| Formula | Space group | Case | Functional | Magnetic moment [μ_B/atom] |
|---|---|---|---|---|
| Ti3Cu4 | I4/mmm | -2.4% uniaxial strain along [001] | DFT (PBEsol) | 0.04 |